First-principles data

Formula & Space group & Functional & Remark & Magnetic moment [μB per atom] \\
\hline
L11 NiCu & R-3m & r2SCAN+rVV10 & the magnetic order is undecided & 0.00 \\
CoIn8V7O32 & Fmm2 & r2SCAN & the magnetic order is undecided & 0.08 \\
LaPt$_{3}$Zn$_{2}$ & No. 191 & r2SCAN & - & 0.00 \\
Ba$_{6}$Mo$_{3}$SeO$_{18}$ & No. 146 & HSE06 & - & 0.00 \\
Ba$_{2}$CrN$_{3}$ & No. 64 & r2SCAN & - & 0.00 \\
Ba$_{2}$Sn$_{3}$O$_{8}$ & No. 12 & r2SCAN & - & 0.00 \\
ScPd$_{3}$Au$_{2}$ & No. 65 & r2SCAN & - & 0.00 \\
Sr3AgSn3 & C2/m & r2SCAN & - & 0.00 \\